formula  symmetry  system  method  remark  result
ZnO (zinc(II) oxide)  -  argon interstitial (Ar_{i}), chemical potentials referenced to the elemental phases  rev-vdW-DF2 with HSE06 band edges  a lower state may be missing; not checked against measurements  defect formation energy E^f for a mid-gap Fermi level 5.21 eV; lowest-formation-energy charge state at midgap 0.00 e
rutile stannic oxide  P42/mnm  aluminum dopant on a tin site (AlSn), chemical potentials referenced to the elemental phases  rev-vdW-DF2 with HSE06 band edges  not checked against measurements  defect formation energy E^f for a mid-gap Fermi level -1.66 eV; lowest-formation-energy charge state at midgap -1 e
cubic boron monoarsenide  -  gallium dopant on a boron site (GaB), chemical potentials referenced to the elemental phases  rev-vdW-DF2 with HSE06 band edges  not checked against measurements  defect formation energy E^f for a mid-gap Fermi level 1.19 eV; lowest-formation-energy charge state at midgap 0.00 e
2H-molybdenum(IV) selenide  -  oxygen dopant on a selenium site (OSe), chemical potentials referenced to the elemental phases  r2SCAN+rVV10 with HSE06 band edges  not checked against measurements  defect formation energy E^f for a mid-gap Fermi level -1.39 eV; lowest-formation-energy charge state at midgap 0.00 e
cubic SrTiO3  Pm-3m  Zn on Sr's site, with the pure elements as reservoirs  r2SCAN with HSE06 band edges  not checked against measurements  defect formation energy E^f for a mid-gap Fermi level 5.36 eV; lowest-formation-energy charge state at midgap 0.00 e
Al7InN8  Cm  ruthenium dopant on an aluminum site (RuAl), ordered alloy, Wyckoff position 4b coordinated by 4 N atoms at 1.90 Å on average, using elemental reservoirs  rev-vdW-DF2 with HSE06 band edges  not checked against measurements  defect formation energy E^f for a mid-gap Fermi level 6.21 eV; lowest-formation-energy charge state at midgap 1 e
In3AlAs4  P-43m  Ga on Al's site, an ordered alloy, with the pure elements as reservoirs  rev-vdW-DF2 with HSE06 band edges  not checked against measurements  defect formation energy E^f for a mid-gap Fermi level 0.40 eV; lowest-formation-energy charge state at midgap 0.00 e
α-quartz germanium oxide  P3121  zirconium dopant on a germanium site (ZrGe), chemical potentials referenced to the elemental phases  DFT-HSE06  a hybrid suits this metal reservoir poorly; not checked against measurements  defect formation energy E^f for a mid-gap Fermi level -4.47 eV; lowest-formation-energy charge state at midgap 0.00 e; ΔEf(q = +2) with the Fermi energy at the VBM -5.91 eV; ΔEf(q = 0) with the Fermi energy at the VBM -4.47 eV
ZnTe  F-43m  interstitial Na, with the pure elements as reservoirs  rev-vdW-DF2 with HSE06 band edges  a lower state may be missing; not checked against measurements  defect formation energy E^f for a mid-gap Fermi level 0.06 eV; lowest-formation-energy charge state at midgap 1 e
C (carbon)  Fd-3m  silicon substitutional (SiC), chemical potentials referenced to the elemental phases  r2SCAN with HSE06 band edges  not checked against measurements  defect formation energy E^f for a mid-gap Fermi level 4.22 eV; lowest-formation-energy charge state at midgap 0.00 e
hexagonal lanthanum(III) oxide  P-3m1  nitrogen interstitial (N_{i}), chemical potentials referenced to the elemental phases  rev-vdW-DF2 with HSE06 band edges  a lower state may be missing; not checked against measurements  defect formation energy E^f for a mid-gap Fermi level 3.05 eV; lowest-formation-energy charge state at midgap -1 e
rhombohedral YOF  R-3m  Si on F's site, with the pure elements as reservoirs  r2SCAN with HSE06 band edges  an unsure finite-size correction; not checked against measurements  defect formation energy E^f for a mid-gap Fermi level 8.84 eV; lowest-formation-energy charge state at midgap 3 e
zincblende GeSi  F-43m  bismuth dopant on a germanium site (BiGe), chemical potentials referenced to the elemental phases  rev-vdW-DF2 with HSE06 band edges  not checked against measurements  defect formation energy E^f for a mid-gap Fermi level 1.64 eV; lowest-formation-energy charge state at midgap 1 e
As2Se3 (arsenic(III) selenide)  C2/m  aluminum interstitial (Al_{i}), chemical potentials referenced to the elemental phases  r2SCAN+rVV10 with HSE06 band edges  a lower state may be missing; not checked against measurements  defect formation energy E^f for a mid-gap Fermi level -0.97 eV; lowest-formation-energy charge state at midgap 1 e
YAG (yttrium aluminum garnet)  Ia-3d  tungsten interstitial (W_{i}), chemical potentials referenced to the elemental phases  rev-vdW-DF2 with HSE06 band edges  a lower state may be missing; an unsure finite-size correction; not checked against measurements  defect formation energy E^f for a mid-gap Fermi level 6.81 eV; lowest-formation-energy charge state at midgap 4 e
InP (indium(III) phosphide)  -  chromium dopant on an indium site (CrIn), chemical potentials referenced to the elemental phases  r2SCAN+rVV10 with HSE06 band edges  not checked against measurements  defect formation energy E^f for a mid-gap Fermi level 1.23 eV; lowest-formation-energy charge state at midgap 0.00 e